Computed values

crystal & symmetry & case & observed & theory & result \\
\hline
CaC2 & R-3m & - & CaC2 (I4/mmm): density = 2.222 g/cm³ (given as relative density) & r²SCAN & density 2.10 g/cm³; cohesive energy 5.86 eV/atom \\
triclinic Cs$_2$FeSbSe$_4$ & P-1 & - & - & r2SCAN+rVV10 & density 4.54 g/cm³; energy above competing phases 31 meV/atom; cohesive energy 3.39 eV/atom \\
rhombohedral K$_2$La$_2$MnO$_5$ & R3m & - & - & r²SCAN & density 4.67 g/cm³; energy above competing phases 40 meV/atom; cohesive energy 5.34 eV/atom \\
Se8IBr & P1 & - & - & rev-vdW-DF2 & density 5.08 g/cm³; energy above competing phases 15 meV/atom \\
Ge2H2O3 & Fd-3m & - & - & r2SCAN+rVV10 & density 3.91 g/cm³; energy above competing phases 159 meV/atom; cohesive energy 4.16 eV/atom \\
orthorhombic TlPb$_2$Ta$_3$O$_{10}$ & Amm2 & - & - & r²SCAN & density 9.12 g/cm³; cohesive energy 6.22 eV/atom \\
orthorhombic VO$_2$(OH) & Pnma & - & - & r2SCAN+rVV10 & density 3.06 g/cm³; cohesive energy 5.23 eV/atom \\
orthorhombic KNiO$_2$ & Ima2 & - & - & r2SCAN+U & density 3.55 g/cm³ \\
tetragonal Cs$_2$ZnMn$_2$Te$_4$ & P4$_2$/nnm & - & - & r2SCAN+rVV10 & density 5.10 g/cm³; energy above competing phases 23 meV/atom; cohesive energy 3.14 eV/atom \\
orthorhombic Rb$_2$PbO$_3$ & Cmc2$_1$ & - & Rb2PbO3 (Pnma): density = 5.84 g/cm³ (single crystal, X-ray density, X-ray diffraction) & r2SCAN+rVV10 & density 5.91 g/cm³; energy above competing phases -42 meV/atom; cohesive energy 3.62 eV/atom \\
tetragonal Ti$_4$MnGa$_3$ & I4/mcm & spin-restricted & - & r²SCAN & density 6.28 g/cm³; cohesive energy 4.16 eV/atom; states at Fermi level 1.085 per eV per atom \\
KBaMn4As4 & P4/mmm & - & - & r²SCAN & density 5.01 g/cm³; energy above competing phases 6 meV/atom; cohesive energy 3.53 eV/atom; states at Fermi level 0.28 per eV per atom \\